Calculated properties

| Crystal | Symmetry | Functional | Remark | Highest Γ-point phonon frequency [1/cm] |
|---|---|---|---|---|
| tungsten molybdenum nitride (WMo₅N₆) | C2/m | PET-OMat-S (machine-learned potential) | without LO-TO splitting | 598 |
| CsRb₃F₂Br₂ | I4/mmm | SevenNet-0 (machine-learned potential) | without LO-TO splitting | 127 |